Within ωB97M-V/C-PCM//B3LYP-D4, aqueous scission of the Si-Si bond in Si(OH)₂-Si by HF₂⁻ together with NH₄⁺ on the edge of a 10-atom silicon cage terminated with H, a cluster model of Si (100) (explicit solvation by 3 extra waters, 1 molar etchant in preassociated form, associative channel) (remark: this method missed its lab check) is found to have a relative free energy of the product complex (PC) at 25 °C, with the sum of the isolated reactants set to zero of -78.7 kJ/mol.
Within PBE0-D3(BJ)/SMD//B3LYP-D4, the aqueous cleavage of the Si-N bond of SiF3-NHSiF3 (a cluster model of silicon nitride) by HF with H3O⁺ (3 further explicit waters, etchant at 1 mol/L, its parts already together, associative path) (remark: this method missed its lab check; a structure keeps a stray imaginary mode) is found to have a relative free energy of the product complex (PC) at 25 °C, with the sum of the isolated reactants set to zero of -17.1 kJ/mol.
Within LC-ωPBE-D3(BJ)/SMD//B3LYP-D4, H₂PO₄⁻-mediated Ga–O bond scission in the Ga₂O₃ model cluster Ga(OH)₂(H₂O)-OGa(OH)₂(H₂O) in water (3 additional explicit water molecules, 1 M etchant, pathway in which the metal first binds the incoming group) (remark: this method missed its lab check; includes the metal's uptake of water; the metal may hold too few waters; forms with a further bridge, which can be much lower, were left out) is found to have a relative free energy of the product complex (PC) at 25 °C, with the sum of the isolated reactants set to zero of -33.7 kJ/mol.
Si-N bond breaking by 2 HF (aqueous, Si3N4 cluster model Si(NHSiH₃)₂(NH₂)-NHSiH₃) (explicit solvation by 3 extra waters, 1 molar etchant in preassociated form, associative channel) was studied in PBE0-D3(BJ)/SMD//B3LYP-D4 (remark: this method missed its lab check), where its relative free energy of the product complex (PC) at 25 °C, with the sum of the isolated reactants set to zero equals -80.9 kJ/mol.